PET-MAD-S 1.6 (machine-learned potential) predicts that a two-dimensional crystal of HfNbS4 (remark: doubtful: the cell and its end members may not have kept one structure) has an alloy formation energy referenced to the corresponding HfS2 and NbS2 sheets of 16.43 meV/atom. PET-MAD-S 1.6 (machine-learned potential) gives a two-dimensional crystal of Hf3NbS8 (remark: doubtful: the cell and its end members may not have kept one structure) an alloy formation energy referenced to the corresponding HfS2 and NbS2 sheets of 11.37 meV/atom.